Computed values

- ordered Hf0.5Ti0.5Si2(010) slab (Amm2, no. 38), 5.4 Å thick film: PBEsol γ_surf 2.3 J m⁻²
- ZrPtSi(110) slab (F-43m, no. 216), 6.5 Å thick film: PET-OMAD-S (machine-learned potential) γ_surf 2.1 J m⁻²